- zinc-blende GaP (space group F-43m), Pt on Ga's site, charge -2, spin 1/2, about Cs symmetry, nucleus: P with 4 Ga at 2.35 to 2.38 Å, 5.87 Å from the atom with the most spin, mean of 4 alike: PBEsol on HSE06 geometries (remark: the isotropic part lacks core polarization; in a test radical the isotropic part was over 25% off the all-electron value) isotropic component of the phosphorus-31 hyperfine tensor 53.4 MHz, dipolar ³¹P hyperfine coupling T (A∥ = A_iso + 2T) 9.08 MHz
- zinc-blende indium monophosphide, complex of a hydrogen interstitial defect and the indium vacancy, charge -1, spin 1/2, about Cs symmetry, nucleus: P with 3 In at 2.56 Å, with the most spin: r2SCAN on HSE06 geometries (remark: the isotropic part lacks core polarization) isotropic component of the phosphorus-31 hyperfine tensor 351 MHz, dipolar ³¹P hyperfine coupling T (A∥ = A_iso + 2T) 221 MHz